Computed values

When Ta7Ru16Al9 (space group P4/mmm, no. 123) is calculated with r2SCAN, the density is 11.29 g/cm3, the E_hull (compound itself excluded from the hull) is 4 meV atom⁻¹ and the electronic density of states at the Fermi level N(EF) is 0.21 per eV per atom. We ran r2SCAN+rVV10 on CsCuHfS3 (space group Cmcm, no. 63) and found that its B0 is 48 GPa. Experiment gives Ca3P2 (phase not stated) a formation enthalpy of -506.5 kJ/mol (298 K, relative to white phosphorus). We ran r2SCAN on Ca3P2 (space group R-3c) and found that its formation energy is -1.30 eV/atom. When Li7CuAl8O16 (space group R-3m) is calculated with HSE06, the volume is 8.1 Å³ per atom.